{"compound": "KPbF3", "space_group": "Pmmn", "method": "DFT-PBEsol", "volume [Å^3/atom]": 21}
{"compound": "NbRu3", "space_group": "P6_3/mmc, No. 194", "system": "fixed VRu3 cell", "method": "DFT-HSE06", "lowest optical-branch frequency at the BZ center (negative for an imaginary mode) [cm^-1]": 66.09}
{"compound": "MnTeF", "space_group": "P3m1", "system": "on the lattice of MnSeF", "method": "r²SCAN+SOC", "density of states N(E) averaged over approximately EF ± 0.2 eV [states/eV per atom]": 0.262, "largest on-site spin moment [μB]": 4.306, "magnitude of the largest atomic orbital magnetic moment [μB]": 0.011}
{"compound": "TiTaAl4", "space_group": "Amm2", "method": "DFT-r2SCAN", "volume [Å^3/atom]": 16}
{"compound": "BaHfV2O8", "space_group": "P-3m1, No. 164", "system": "+2% biaxial strain parallel to (10-10)", "method": "DFT-r2SCAN", "energy relative to the unstrained structure [meV per atom]": 4.149, "average in-plane stress (σxx + σyy)/2 (tensile > 0) [GPa]": 1.933}
{"compound": "Al5P4Sb", "space_group": "Cm, No. 8", "system": "fixed Ga5P4Sb cell", "method": "r²SCAN+D3(BJ)", "computed band gap Eg [eV]": 0.9}
{"compound": "Ca2AgCd", "space_group": "Fm-3m, No. 225", "method": "DFT-HSE06", "elastic tensor component C44 [GPa]": 20.13, "polycrystalline Poisson's ratio ν (Hill average)": 0.296, "polycrystalline P-wave velocity [km/s]": 3.440, "aggregate shear-wave velocity VS [km/s]": 1.853, "Debye temperature from elastic constants [K]": 204.0}
{"compound": "SrZrPd2", "space_group": "P4/mmm, No. 123", "method": "DFT-HSE06", "density of states N(E) averaged over approximately EF ± 0.2 eV [states/eV per atom]": 0.555, "Voigt–Reuss–Hill shear modulus [GPa]": 31.62, "E_VRH [GPa]": 83.18, "elastic tensor component C11 [GPa]": 138.6, "elastic tensor component C12 [GPa]": 56.11, "elastic tensor component C13 [GPa]": 39.34}